According to PBEsol, tetragonal BaTiO3 has a relative energy vs. the Amm2 polymorph of 1.02 meV per atom. According to MACE-MPA-0 (machine-learned potential), Pb2ZrTiO6 [P4mm] (remark: doubtful: it relaxed to a cell whose proportions differ from the given one's by over 8%) has a relative energy vs. the Amm2 polymorph of -10.98 meV per atom.